Simulation summary

Within r2SCAN, vacancy-mediated Hf diffusion in Zr (zirconium) [P63/mmc, No. 194] (occupying the Zr lattice site, associated with a missing Zr atom) is found to have a local magnetic moment on Hf in the most stable configuration of 0 μB, a ΔV_rel (ground state) of -11.1 Å3 and a nearest hafnium-zirconium separation in the lowest-energy state of 3.15 Å.